Calculations on the (001) surface of Pd2Ni3 (C2/m) (10.9 Å film) with SevenNet-l3i5 (machine-learned potential) yield a surface energy of 2.02 J/m2.

With DFT-PBE, we obtain for a (101)-oriented tetragonal CuO surface (P42/mmc) (7.7 Å slab) a surface energy of 0.58 J/m2.

With DFT-PBEsol, we obtain for a (010)-oriented monoclinic MgZn2S3 surface (Cc) (5.7 Å slab) (remark: doubtful: it includes the strain energy of another functional's geometry) a surface energy of 0.70 J/m2.

With DFT-PBEsol, we obtain for a (001)-oriented B1 BaO surface (13.7 Å slab) a surface energy of 0.36 J/m2.